First-principles data

With PBE0-D3(BJ)//ωB97X-D3(BJ), we obtain for the gas-phase oxidative addition CoCp(CO) + H2O → CoHCp(OH)(CO) (remark: the same calculation in ωB97M-V missed its lab check on transition metals' reaction enthalpies) a molar reaction enthalpy ΔrH at T = 298 K of 68.3 kJ/mol.
Calculations on the gas-phase reaction cyclo[C(CH2CH3)(SiCl3)CHCHCHCH] → EtCp + SiCl3 with RPBE//PBE0-D3(BJ) (remark: not checked against measurements) yield an enthalpy change for the reaction at 298 K of 209.7 kJ/mol.
With ωB97M-V//PBE0-D3(BJ), we obtain for the gas-phase reaction Sc(acac)3 → Sc(CH3C(O)CHCO)(acac)2 + CH3 (acac: acetylacetonate) (remark: not checked against measurements) an enthalpy change for the reaction at 298 K of 387.5 kJ/mol.
Calculations on the gas-phase reaction HfCp(NMe2)3 + NH3 → Hf(NH2)(NMe2)3 + CpH with PBE0-D3(BJ) (remark: not checked against measurements) yield a ΔH(298 K) of reaction of 82.6 kJ/mol and a reaction entropy at a temperature of 298 K and a pressure of 1 bar of 56 J/(mol K).
Calculations on the gas-phase reaction ZrBr4 + NH3 → ZrBr3(NH2) + HBr with CCSD(T)//PBE0-D3(BJ) (remark: not checked against measurements) yield a ΔH(298 K) of reaction of 78.3 kJ/mol.
Calculations on the gas-phase reaction GeH3(OMe) → GeH2 + MeOH with CCSD(T)//PBE0-D3(BJ) (remark: not checked against measurements) yield a ΔH(298 K) of reaction of 169.7 kJ/mol.
With PBE0-D3(BJ), we obtain for the gas-phase reaction BCl2(OEt) → BHCl2 + MeCHO (remark: not checked against measurements) a ΔH(298 K) of reaction of 206.1 kJ/mol and a reaction entropy at a temperature of 298 K and a pressure of 1 bar of 169 J/(mol K).
With r2SCAN-D4//PBE0-D3(BJ), we obtain for the gas-phase reaction MoO2(acac)2 → MoO2(CH3C(O)CHC(CH2)O) + Hacac (Hacac: acetylacetone (enol), acac: acetylacetonate) (remark: not checked against measurements) an enthalpy change for the reaction at 298 K of 196.3 kJ/mol.